Simulation summary

* TaI4 adsorbed on Al-terminated Al3Ta(110): detailed balance with unit sticking on optB88-vdW//rev-vdW-DF2 (remark: the same calculation in rev-vdW-DF2 missed its lab check on binding energies) log10 of the desorption rate constant in s⁻¹ (200 °C) -18.4, log10 of the desorption rate constant in s⁻¹ (300 °C) -12.1, log10 of the desorption rate constant in s⁻¹ (400 °C) -7.7
* a-SiO₂ with a surface OH coverage of 4.1 per nm², reaction O-H* + Hf(NO3)4 → O-Hf(NO3)3* + HNO3 at a full inhibitor layer of acetic acid (bound by AcOH + OH* → C2H3O2* + H2O; 3.4 per nm²), 1.45 nm² cell, gas at 10 Pa: transition-state theory on ωB97M-V//r2SCAN+rVV10 (remark: not checked against measurements; one patch of a glass that a learned potential made; the slab has a lower form; with estimated vibrations) Arrhenius activation energy of the reaction from the adsorbed state (250 °C) 1.66 eV, log10 of the rate constant of the reaction from the adsorbed state in s⁻¹ (250 °C) -2.8, log10 of the reverse rate constant in s⁻¹ (250 °C) 11.7, log10 of the reaction probability per collision (250 °C) -8.8
* CHNH(a) → CNH(a) + H(a) on the Cu(111) facet: harmonic transition-state theory on optB88-vdW//rev-vdW-DF2 (remark: the same calculation in rev-vdW-DF2 missed its lab check on barriers) log10 of the forward rate constant in s⁻¹ (200 °C) 4.7, log10 of the forward rate constant in s⁻¹ (300 °C) 6.3, log10 of the forward rate constant in s⁻¹ (400 °C) 7.5, log10 of the backward rate constant in s⁻¹ (300 °C, per site at unit coverages) 5.6
* isolated Ga⁰–Nb⁰ atom pair, lowest electronic state found, spin-unrestricted: scalar-relativistic r2SCAN expectation value of S² (0.3 Å apart) 0.00, expectation value of S² (0.35 Å apart) 0.00, expectation value of S² (0.4 Å apart) 0.00, expectation value of S² (0.45 Å apart) 0.00, expectation value of S² (0.5 Å apart) 0.00, expectation value of S² (0.6 Å apart) 2.01
* bare AlN(10-10), band of the symmetric N-C stretch of CH3 bonded to N (mixed with the rock of CH3 bonded to N; one mode per cell) at the reacting site after the step SiMe3(NMe2) → SiMe3* + NMe2*, 0.9 nm² cell: r2SCAN+rVV10 (remark: the product may have lower forms) mean length of the stretching bonds 1.446 Å, Cartesian force constant between the bond's two atoms (along the bond) 20.6 eV/Å², share of the named motion in the band 48 %
* the gas-phase reaction Ir(MeCp)(chd) → IrH(chd) + cyclo[C(CH2)CHCHCHCH], chd: 1,3-cyclohexadiene: rev-vdW-DF2//PBE0-D3(BJ) (remark: the same calculation in ωB97M-V missed its lab check on main-group barriers; the saddle lies below the separated products; a bond opens before this saddle, over an unknown barrier) activation enthalpy at 298 K (one step) 169.4 kJ/mol
* hydroxylated wurtzite ZnO(0001) with 5.6 bridging OH/nm², reaction OH* + aniline → NHPh* + H2O (surface group's replacement), 1.08 nm² cell: r2SCAN+rVV10 (remark: a more strongly bound state lies off this path; the polar slab has an unscreened field) zero-point correction to the activation barrier (from the adsorbed state) -0.09 eV, zero-point correction to the adsorption energy before reaction 0.06 eV
* amorphous In-Ga-Zn-O (In:Ga:Zn = 10:1:1), O atom (bonded to 3 In and 1 Zn at 1.99 to 2.28 Å) (the higher in coupling of 2 such), defect-free, quenched sample 2: HSE06 on r2SCAN geometries (remark: such values missed their lab check; a learned potential made the glass) quadrupole coupling C_Q of ¹⁷O 2.58 MHz
* InGaZnO4 (P2/m), interstitial Ga, with its cations ordered, net spin 0 μB at charge +3 and 1 μB at charge +2, in a metastable form at charge +3: DD-r2SCAN (remark: the same atoms are lower as another defect; one charge is never the lowest (negative U); such values missed their lab check) relaxation energy (charge +3, from the geometry of charge +2) 1.20 eV, Huang Rhys factor (charge +3, from the geometry of charge +2) 31, effective phonon energy (charge +3, along the +3/+2 configuration coordinate) 34 meV, effective phonon energy (charge +2, along the +3/+2 configuration coordinate) 34 meV, emission width at 0 K (hole capture at charge +2) 0.53 eV
* surface reaction SiCl₃OC(CH₃)(CHC(CH₃)(O))(ads) → acac(ads) + SiCl₃(ads) on PtSi(011) with Si termination (lattice parameters b < a < c), acac: acetylacetonate: harmonic transition-state theory on optB88-vdW//rev-vdW-DF2 (remark: the same calculation in rev-vdW-DF2 missed its lab check on barriers; a lower, chelated state may have been missed; only an estimate, as no saddle converged) log10 of the forward rate constant in s⁻¹ (200 °C) -0.6, log10 of the forward rate constant in s⁻¹ (300 °C) 1.8, log10 of the forward rate constant in s⁻¹ (400 °C) 3.5
* gas-phase electron–YI₂(OH) collision process yielding the YI(OH)⁺ fragment ion, a neutral I atom and 2 free electrons: PBE0-D3(BJ)//ωB97X-D3(BJ) (remark: not checked against measurements) thermochemical threshold energy at 0 K 9.94 eV
* reaction cyclo[CH2CH2CH2CH2CH]* → cyclo[CH2CH2CH2CHCH]* + H* on MnP-type RhSi(011): non-spin-polarized r2SCAN+rVV10//rev-vdW-DF2 in VASP (remark: the same calculation in rev-vdW-DF2 missed its lab check; these minima needn't be the lowest) forward barrier from the local minimum just before the transition state 1.198 eV, reverse barrier from the local minimum just after the transition state 0.294 eV
* the reaction CHNH* → CH* + NH* on Ru(10-15): RPBE//rev-vdW-DF2 (remark: not checked against measurements) reaction energy (each species adsorbed separately) -0.61 eV
* gas-phase reaction SiMe3(OH) → SiMe2(OH) + Me: a collision-limit estimate on PBE0-D3(BJ) (remark: not checked against measurements) log10 of an upper bound on the high-pressure rate constant in s⁻¹ (200 °C) -22.7, log10 of an upper bound on the high-pressure rate constant in s⁻¹ (300 °C) -15.5, log10 of an upper bound on the high-pressure rate constant in s⁻¹ (400 °C) -10.4
* reaction MoCl* → Mo* + Cl* on Mo/N-terminated β-Mo2N(001): r2SCAN+rVV10//rev-vdW-DF2 (remark: this method puts whole depositions too far uphill) reaction energy (each species adsorbed separately) 0.54 eV
* bare Mo(110), Cl atom (bonded to 3 Mo of the surface; one of 3 alike) of the adsorbed product of the step MoCl3* → MoCl2* + Cl* (earlier: MoCl5 dissociates at its bond to Cl, then the fragment gives Cl to the face), coverage 0.89 per nm²: r2SCAN ΔSCF on r2SCAN+rVV10 geometries (remark: not checked against measurements; the product may have lower forms) core-level Cl 2p3/2 binding-energy shift (relative to Cl bonded to H in gaseous HCl, after adding the adsorbate-free surface's work function) -3.42 eV, initial-state part of the Cl 2p3/2 shift (relative to Cl bonded to H in gaseous HCl, after adding the adsorbate-free surface's work function) 0.94 eV, final-state (screening) part of the Cl 2p3/2 shift (relative to Cl bonded to H in gaseous HCl, after adding the adsorbate-free surface's work function) -4.36 eV